Formula, Case, Functional, Remark, "Theoretical intrinsic coercivity from the steepest slope of the polarization-reversal path, forward [MV/cm]", "Intrinsic switching field from the maximum slope of the energy path, backward [MV/cm]"
"Be,O-codoped wurtzite GaN with 8.33% of the cation sites occupied by Be and 8.33% of the anion sites by O", "zero stress, one Ga44Be4N44O4 SQS supercell, coherent switching path through the planar layered-hexagonal structure", r2SCAN+rVV10, this method missed its lab check; real films switch at far lower fields, 35.8, 36.1
"Be,O-codoped wurtzite AlN with 2.08% of the cation sites occupied by Be and 2.08% of the anion sites by O", "zero stress, one Al47BeN47O SQS supercell, coherent switching path through the planar layered-hexagonal structure", DFT-PBEsol, the same calculation in r2SCAN+rVV10 missed its lab check; real films switch at far lower fields, 27.7, 27.6
polar orthorhombic (Pca21) HfO2 with Ce on 12.5% of the cation sites, "stress-free, one quasi-random Hf28Ce4O64 cell, uniform polarization reversal through the tetragonal structure", DFT (LDA), the same calculation in r2SCAN+rVV10 missed its lab check; real films switch at far lower fields, 13.1, 12.5
"Ga- and Nb-codoped o-HfO2 (Pca2₁), Ga at 12.5% and Nb at 12.5% of the cation sublattice", "σ = 0, one Hf24Ga4Nb4O64 SQS supercell, coherent polarization reversal with polar/spacer layer exchange", DFT-PBEsol, the same calculation in r2SCAN+rVV10 missed its lab check; real films switch at far lower fields, 10.8, 7.3